First-principles data

monoclinic O<sub>2</sub>Zr (P2<sub>1</sub>/c), pair made of a Ti substitutional on Zr and an O interstitial, charge -1, spin 1/2, about C1 symmetry, nucleus: Zr with 8 O at 2.07 to 2.35 Å, 2.13 Å from the atom with the most spin / r2SCAN on HSE06 geometries (remark: this charge is never the stable one; the isotropic part lacks core polarization; in a test radical the isotropic part was over 25% off the all-electron value) / axial ⁹¹Zr hyperfine coupling b (A∥ = a + 2b): 0.37 MHz
HfZrO4 (Pc), Y on Hf's site next to a vacancy of O, polar orthorhombic phase, Hf and Zr in alternate (001) planes, charge 0, spin 1/2, on the O site with 2 Hf and 1 Zr at a mean 2.11 Å, about C1 symmetry, nucleus: Zr with 7 O at 2.04 to 2.28 Å, 3.54 Å from the atom with the most spin / DD-PBE0 on HSE06 geometries (remark: the isotropic part lacks core polarization) / axial ⁹¹Zr hyperfine coupling b (A∥ = a + 2b): -0.61 MHz